DFT results

r2SCAN meta-GGA predicts that a Zn atom (bonded to 3 O; to 4 O without the defect; 1.72 Å from the defect) at an O vacancy (charge 0; the missing O was bonded to 1 In, 1 Ga and 1 Zn; nearest metals Ga at 1.7 Å, Zn at 1.7 Å, In at 2.9 Å, Ga at 3.1 Å and Ga at 3.2 Å) in amorphous 1:2:1 indium-gallium-zinc oxide (remark: such values missed their lab check; a learned potential made the glass; includes a lasting rearrangement of the glass) has a C_Q(⁶⁷Zn) of 11.1 MHz and a quadrupole asymmetry parameter η of 0.60.

r2SCAN meta-GGA predicts that a Zn atom (bonded to 3 O and 1 H; to 4 O without the defect; 1.95 Å from the defect) at an O vacancy holding two H (charge 0; as two H on metals; the missing O was bonded to 2 In, 1 Ga and 1 Zn; nearest metals In at 2.0 Å, Ga at 2.3 Å, Zn at 2.6 Å, In at 2.6 Å and Zn at 3.5 Å) in reduced-density amorphous InGaZnO4 (ρ = 4.75 g cm⁻³) (remark: such values missed their lab check; a learned potential made the glass; includes a lasting rearrangement of the glass) has a C_Q(⁶⁷Zn) of 34.2 MHz and a quadrupole asymmetry parameter η of 0.64.

HSE06 on r2SCAN geometries predicts that a Zn atom (bonded to 4 O at 1.92 to 2.04 Å) in amorphous 2:1:2 indium-gallium-zinc oxide (pristine, quenched model 5) (remark: such values missed their lab check; a learned potential made the glass) has a C_Q(⁶⁷Zn) of 21.0 MHz.

HSE06 on r2SCAN geometries predicts that a Zn atom (bonded to 4 O at 1.94 to 2.03 Å) in a-InZnO (In:Zn = 2:1) (pristine, quenched model 8) (remark: such values missed their lab check; a learned potential made the glass) has a C_Q(⁶⁷Zn) of -22.4 MHz.

HSE06 on r2SCAN geometries gives a Zn atom (bonded to 4 O at 1.91 to 2.05 Å) (the higher in coupling of 2 such) in amorphous In-Zn oxide (In:Zn = 1:5) (defect-free, quenched sample 4) (remark: such values missed their lab check; a learned potential made the glass) a C_Q(⁶⁷Zn) of 23.6 MHz.

LAK on r2SCAN geometries gives a Zn atom (neighbours O at 1.92, 1.95, 2.05 and 2.12 Å; nearest metal Zn at 2.80 Å; 2.23 Å from the defect) at interstitial H (charge +1; as a hydroxyl; nearest metals Zn at 2.2 Å, In at 2.5 Å, Zn at 2.5 Å, In at 2.5 Å and In at 2.6 Å) in amorphous 5:1:6 indium-gallium-zinc oxide (remark: such values missed their lab check; a learned potential made the glass) a C_Q(⁶⁷Zn) of 29.4 MHz and a quadrupole asymmetry parameter η of 0.38.

HSE06 on r2SCAN geometries predicts that a Zn atom (bonded to 4 O; 2.82 Å from the defect) at interstitial H (charge -1; as a hydroxyl; nearest metals In at 2.5 Å, In at 2.5 Å, In at 2.7 Å, Zn at 2.8 Å and In at 2.9 Å) in a-InZnO (In:Zn = 1:1) (remark: such values missed their lab check; a learned potential made the glass; it may ionize in a larger cell; metals trap two of the electrons, and in HSE06 such forms are almost never as stable as charge +1; the sign means little, as η is near 1) has a C_Q(⁶⁷Zn) of 18.6 MHz.

r2SCAN meta-GGA predicts that a Zn atom (bonded to 3 O; 2.91 Å from the defect) at interstitial H (charge +1; as a hydroxyl; nearest metals Zn at 2.4 Å, Zn at 2.5 Å, Zn at 2.6 Å, Zn at 2.6 Å and Ga at 2.8 Å) in a-GaZnO (Ga:Zn = 1:5) (remark: such values missed their lab check; a learned potential made the glass) has a C_Q(⁶⁷Zn) of 51.8 MHz and a quadrupole asymmetry parameter η of 0.05.